{"compound": "NbPt₃Se₆Te₂", "space_group": "#156", "method": "r2SCAN+D3(BJ)", "density [g/cm³]": 8.603, "mean distance to the nearest neighbour [Å]": 2.578, "lattice constant a [Å]": 3.758, "mean distance from the Nb site to its 6 nearest neighbours [Å]": 2.654}
{"compound": "C₁₈H₁₀S₄", "space_group": "#2", "system": "at p = 2 GPa", "method": "GW (G0W0 from r2SCAN)", "theoretical band gap [eV]": 1.73}
{"compound": "In₆GaAs₇", "space_group": "#146", "method": "SevenNet-l3i5+D3(BJ) (machine-learned potential)", "lowest optical phonon at the zone centre (negative if imaginary) [cm⁻¹]": 52.18}
{"compound": "IrCo₂NiSi₄", "space_group": "#47", "method": "PBEsol", "volume [Å³ per atom]": 11.3}
{"compound": "Cu2TiS2Te", "space_group": "Imm2", "method": "HSE06", "theoretical band gap [eV]": 1.03}
{"compound": "Fe₉Al₂Zn", "space_group": "#164", "method": "r2SCAN", "formation energy [eV per atom]": -0.11}
{"compound": "copper cobalt tin sulfide", "space_group": "#42", "system": "uniaxial [010] strain of -1%", "method": "PBEsol", "largest spin moment on one atom [μB]": 1.856, "energy relative to the unstrained cell [meV/atom]": 0.562, "uniaxial stress, positive in tension [GPa]": -0.899}
{"compound": "hafnium silicate", "space_group": "#65", "system": "ε_biax = +1.2% in the (010) plane", "method": "MACE-MPA-0 (machine-learned potential)", "energy relative to the unstrained cell [meV/atom]": 6.161, "mean in-plane stress, positive in tension [GPa]": 7.849}
{"compound": "Cu4P3Te4", "space_group": "P-1", "method": "PBEsol", "remark": "doubtful: the gap is so narrow that the bands may be inverted", "hole mass (harmonic mean over directions) [m_e]": 0.424}
{"compound": "Y7LuC3N", "space_group": "R3m", "system": "at 1.5 GPa", "method": "r2SCAN", "density of states within about 0.4 eV of the Fermi level [states/eV per atom]": 0.665}
{"compound": "PtS₂F₂", "space_group": "#12", "system": "at p = 4.5 GPa", "method": "N12-SX", "density of states within about 0.2 eV of the Fermi level [states/eV per atom]": 0.259}
{"compound": "ordered AlP₀.₃₇₅Sb₀.₆₂₅", "space_group": "#156", "method": "r2SCAN", "mean electron effective mass [electron masses]": 0.24}
{"compound": "C₇H₄Br₂O", "space_group": "#11", "system": "ε_biax = +1.5% in the (010) plane", "method": "HSE06+D3", "theoretical band gap [eV]": 2.88}
{"compound": "MgNa₂SnSe₄", "space_group": "#82", "method": "PBEsol", "mean electron effective mass [electron masses]": 0.24}
{"compound": "ordered Tl₂Cd₀.₅Hg₀.₅Te₂", "space_group": "#10", "method": "r2SCAN", "remark": "doubtful: it relaxed to a cell whose proportions differ from the given one's by over 8%", "hole mass (harmonic mean over directions) [m_e]": 0.443, "median energy of the optical transitions [eV]": 3.235}
{"compound": "scheelite-type lanthanum arsenate", "method": "PBEsol", "mean electron effective mass [electron masses]": 0.61}
{"compound": "La2AgAuGa4", "space_group": "Amm2", "method": "PET-OMat-S (machine-learned potential)", "volume [Å³ per atom]": 21.6}
{"compound": "TiRu₆Si₅", "space_group": "#65", "system": "uniaxial [010] strain of -0.5%", "method": "MACE-MPA-0 (machine-learned potential)", "volume [Å³ per atom]": 12.9}
{"compound": "C₃H₁₂AlN", "space_group": "#160", "method": "PET-OMAD-S+D3(BJ) (machine-learned potential)", "volume [Å³ per atom]": 8.8}
{"compound": "Sn5S7", "space_group": "P-3m1", "system": "-0.8% biaxial strain in the (0001) plane", "method": "r2SCAN+rVV10", "volume [Å³ per atom]": 23.0}
{"compound": "ordered Cs₀.₂Na₀.₈Cl", "space_group": "#71", "method": "PBEsol", "mean electron effective mass [electron masses]": 0.41}
{"compound": "ordered Na₀.₇₅Li₀.₂₅AlC", "space_group": "#187", "method": "HSE06", "theoretical band gap [eV]": 0.31}
{"compound": "FeRh₂Zn", "space_group": "#123", "method": "WC", "density of states within about 0.2 eV of the Fermi level [states/eV per atom]": 0.444, "mean Fermi velocity [10⁵ m/s]": 4.002, "spin polarisation near the Fermi level [%]": 34.99, "largest spin moment on one atom [μB]": 3.111, "magnetocrystalline anisotropy (positive for an easy axis) [meV/atom]": -0.003, "magnetocrystalline anisotropy per volume (positive for an easy axis) [MJ/m³]": -0.031}
{"compound": "La₂LuAlO₆", "space_group": "#87", "method": "SCAN+rVV10", "volume [Å³ per atom]": 12.5}